First-principles data

Within r²SCAN, an O atom (bonded to 2 In and 1 Ga; 2.75 Å from the defect) at interstitial H (charge -1; as H on metal; nearest metals Ga at 1.7 Å, Zn at 1.7 Å, Zn at 3.4 Å, In at 3.6 Å and Zn at 3.6 Å) in InGaZnO4 (amorphous, low density, 4.75 g/cm³) (remark: not checked against measurements; a learned potential made the glass; usually not the lowest form at this charge; without the cell's charged background, about 0.2 eV higher per unit of positive charge; with the core hole its sign may differ) is found to have an O 1s XPS binding energy shift (initial-state approximation) referenced to the mean of all O sites in the defect-free film of -0.81 eV and an initial-state chemical shift of the O 1s XPS binding energy from the same atom's defect-free value of -0.51 eV. The band of the Hf-N stretch of NH bonded to Hf and N (mixed with the skeletal bend at NH bonded to Hf and N; one mode per cell) at the reacting site after the step O-HfCl3* + N2H4 → O-HfCl2(NHNH2)* + HCl (earlier: HfCl4 binds at O-H and loses Cl as HCl) on hydroxylated (101) face of α-cristobalite SiO2 with 4.9 OH nm⁻² present as single silanols (A_cell = 1.6 nm²) was studied in r2SCAN+rVV10 (remark: such values missed their lab check in r2SCAN+rVV10; the product may have lower forms), where its harmonic wavenumber equals 554 1/cm and its harmonic frequency of the deuterated isotopologue (D replacing H) equals 509 1/cm. gaseous TiF2(NH2) (name: amidodifluorotitanium) was studied in r2SCAN-D4//ωB97X-D3(BJ) (remark: not checked against measurements), where its vertical ionization potential equals 8.09 eV, its adiabatic ionization potential equals 7.88 eV and its electron affinity (vertical) equals 0.26 eV. a free-standing (001) film of 3 cation layers cut from polar orthorhombic (Pca21) ZrO2 (polar axis c, with 1 × (OH⁻ added on the positive face and H⁺ added on the negative face) per 27 Å² cell) was studied in HSE06 on r2SCAN+rVV10 geometries (remark: not checked against measurements; sensitive to the arrangement of H), where its vacuum level (VL) offset of the +P face with respect to the −P face equals -0.27 eV. Within rev-vdW-DF2, H2(ads) → 2 H(ads) on Mo(110) covered with 2.7 CH2CHCH2 nm⁻² (lateral cell area: 1.12 nm²) (remark: not checked against measurements) is found to have a reaction energy with each species adsorbed separately of -1.01 eV. the reaction Ru(acac)(CO)2* → Ru(CO)2* + acac* on Ru/Si-terminated CsCl-type RuSi(110) (acac: acetylacetonate) was studied in r2SCAN+rVV10//rev-vdW-DF2 (remark: this method puts whole depositions too far uphill), where its reaction energy with each species adsorbed separately equals 0.49 eV. The reaction Cl* + SiH2Cl2 → H* + SiHCl3 on Si0.5Ge0.5(100)-(2×1) slab with one Cl adsorbed on each atom of the surface dimers (slab cell with a surface area of 1.22 nm²) was studied in r2SCAN+rVV10 (remark: not checked against measurements; one random arrangement of the alloy), where its reaction energy with the products still adsorbed, referenced to the separated reactants equals -0.62 eV, its reaction energy from the separated reactants to the separated products equals -0.32 eV and its E_des of the gaseous product equals 0.30 eV. Within r2SCAN+rVV10, wurtzite ZnO with Sn on 4.17% of the cation sites and compensating vacancies on 4.17% of the cation sites (stress-free, one quasi-random Zn44Sn2O48 cell) (remark: not checked against measurements) is found to have a longitudinal wave velocity along the c axis at constant electric displacement of 5.85 km s⁻¹.